First-principles data

compound; space group; system; functional; remark; top zone-centre optical mode [cm⁻¹]
BaSr2Bi2 intermetallic; No. 164; on the lattice of BaSr2Sb2; HSE; without LO-TO splitting; 128